{"compound": "C_O with added H near the a-SiO2/a-InGaZnO4 interface", "system": "distance from interface 2 into the amorphous InGaZnO4: 6.4 Å", "method": "HSE06", "remark": "one site in one model; includes a wider rearrangement of the stack; an unsure charge correction; its depth differs with its charge; not checked against measurements", "binding energy relative to interstitial H 6.0 Å into amorphous InGaZnO4, bound positive, Fermi level at the amorphous InGaZnO4 valence band edge [eV]": -0.06, "binding energy relative to interstitial H 6.0 Å into amorphous InGaZnO4, bound positive, midgap Fermi level of amorphous InGaZnO4 [eV]": -0.06}